Calculations on the LaPd2In (10-10) surface (P6_3/mmc) (12.0 Å film) with DFT (PBEsol) yield a density of states N(E) averaged over approximately EF ± 0.2 eV of 0.621 states/eV per atom.
Calculations on the NiRhCuAl (110) surface (Pmm2) (4.3 Å film) with r2SCAN meta-GGA yield a density of states N(E) averaged over approximately EF ± 0.2 eV of 0.925 states/eV per atom.
With DFT (PBE), we obtain for VSiC2 (P3m1) a density of states N(E) averaged over approximately EF ± 0.2 eV of 0.406 states/eV per atom.
Calculations on TaWN2 (Pmn2_1) with DFT (PBEsol) yield a density of states N(E) averaged over approximately EF ± 0.2 eV of 0.497 states/eV per atom.
With DFT (PBE), we obtain for the NiZnSn2 (10-10) surface (P-3m1) (3.7 Å film) a density of states N(E) averaged over approximately EF ± 0.2 eV of 0.736 states/eV per atom.
With PBE+D3(BJ), we obtain for an atomically thin sheet of 4Ha-NbSe2 (5 layers) a density of states N(E) averaged over approximately EF ± 0.2 eV of 0.867 states/eV per atom.
Calculations on the (110) surface of CrFe2Al (Fm-3m) (4.0 Å film) with DFT (PBE) (remark: doubtful) yield a density of states N(E) averaged over approximately EF ± 0.2 eV of 1.155 states/eV per atom, a spin polarization P close to the Fermi level of 2.98 % and a largest atomic spin magnetic moment of 1.708 μB.
Calculations on the Mg2Cu2SnSb (100) surface (Pmn2_1) (8.7 Å film) with vdW-DF-cx yield a density of states N(E) averaged over approximately EF ± 0.2 eV of 0.369 states/eV per atom.
Calculations on the (0001) surface of W4Re (R-3m) (4.5 Å film) with DFT (PBE) yield a density of states N(E) averaged over approximately EF ± 0.2 eV of 1.103 states/eV per atom.
Calculations on the rutile VO2 (001) surface (P4_2/mnm) (5.6 Å film) with DFT (PBEsol) yield a density of states N(E) averaged over approximately EF ± 0.2 eV of 0.490 states/eV per atom, a spin polarization P close to the Fermi level of 94.92 % and a largest atomic spin magnetic moment of 1.087 μB.
With DFT (PBEsol), we obtain for the Pt3Au2Cu (100) surface (C2/m) (4.2 Å film) (remark: doubtful) a density of states N(E) averaged over approximately EF ± 0.2 eV of 0.943 states/eV per atom.
Calculations on PtNi2Al3 (Cmmm) with DFT (PBEsol) yield a density of states N(E) averaged over approximately EF ± 0.2 eV of 0.385 states/eV per atom.
Calculations on the Ti2CN (010) surface (C2/m) (6.0 Å film) with r2SCAN meta-GGA (remark: doubtful) yield a density of states N(E) averaged over approximately EF ± 0.2 eV of 0.464 states/eV per atom.
Calculations on an atomically thin sheet of ZrTiBr2 (P3m1) (1 layer) with DFT-LDA yield a density of states N(E) averaged over approximately EF ± 0.2 eV of 0.603 states/eV per atom.
Calculations on the Co3Pd (110) surface (Pmmm) (4.1 Å film) with DFT (PBEsol) yield a density of states N(E) averaged over approximately EF ± 0.2 eV of 1.065 states/eV per atom, a spin polarization P close to the Fermi level of -70.89 % and a largest atomic spin magnetic moment of 1.881 μB.
With DFT-LDA, we obtain for WC-type MoP a density of states N(E) averaged over approximately EF ± 0.2 eV of 0.387 states/eV per atom and an average Fermi velocity of 6.262 10⁵ m/s.